1. In₄AsP₃ in P-43m, substitutional fluorine on the phosphorus site, an ordered alloy: r2SCAN+rVV10 closest fluorine–indium distance, charge state +2 2.25 Å, distance of the F atom from the lattice site, charge +2 0.67 Å, closest fluorine–indium distance, charge state 0 2.21 Å, distance of the F atom from the lattice site, charge 0 1.13 Å